According to DFT (r2SCAN), an O atom (bonded to 2 In and 2 Zn; 3.41 Å from the defect) at an O vacancy holding one H (charge +1; as H on metal; the missing O was bonded to 2 In and 2 Ga; nearest metals Ga at 1.9 Å, In at 2.2 Å, Ga at 2.6 Å, In at 2.8 Å and In at 3.5 Å) in amorphous InGaZnO4 (cooled at 270 K/ps) (remark: such values missed their lab check; a learned potential made the glass; the sign means little, as η is near 1) has a NQCC C_Q for ¹⁷O of 2.75 MHz and a quadrupolar asymmetry of 0.99.